{"compound": "hexagonal niobium(IV) carbide (NbC)", "space_group": "P6_3/mmc", "system": "at the lattice parameters of NbN", "method": "PET-OMAD-S (machine-learned potential)", "softest optical mode frequency at q = 0 (negative if unstable) [cm^-1]": 157.1}
{"compound": "AuAlSe2", "system": "free-standing 2D crystal, strained +3% along both in-plane axes", "method": "MACE-MPA-0 (machine-learned potential)", "remark": "doubtful: it relaxed to a cell whose proportions differ from the given one's by over 8%", "softest optical mode frequency at q = 0 (negative if unstable) [cm^-1]": 24.68}
{"compound": "gallium(II) selenide (GaSe)", "system": "free-standing 2D crystal, uniaxial ε = +1% along the shortest lattice translation", "method": "PET-OMAD-S (machine-learned potential)", "softest optical mode frequency at q = 0 (negative if unstable) [cm^-1]": 48.66}
{"compound": "orthorhombic TlGaPAs", "space_group": "Pmm2", "system": "+1.5% biaxial strain in (001), no Poisson relaxation", "method": "MACE-MPA-0 (machine-learned potential)", "softest optical mode frequency at q = 0 (negative if unstable) [cm^-1]": 49.92}
{"compound": "cubic MgZnAl4O8", "space_group": "F-43m", "method": "MACE-MPA-0+D3(BJ) (machine-learned potential)", "softest optical mode frequency at q = 0 (negative if unstable) [cm^-1]": 198.7}
{"compound": "trigonal TiSiC2", "space_group": "P3m1", "system": "+2% biaxial strain in (0001), no Poisson relaxation", "method": "DFT-PBEsol", "softest optical mode frequency at q = 0 (negative if unstable) [cm^-1]": 107.7, "average high-frequency dielectric constant": 12.80, "directionally averaged long-wavelength refractive index": 3.578}
{"compound": "In2GaAs3", "space_group": "Imm2", "method": "DFT-PBEsol", "softest optical mode frequency at q = 0 (negative if unstable) [cm^-1]": 51.48}
{"compound": "tetragonal NaBiPb2O6", "space_group": "P4mm", "method": "SevenNet-0 (machine-learned potential)", "softest optical mode frequency at q = 0 (negative if unstable) [cm^-1]": -99.81}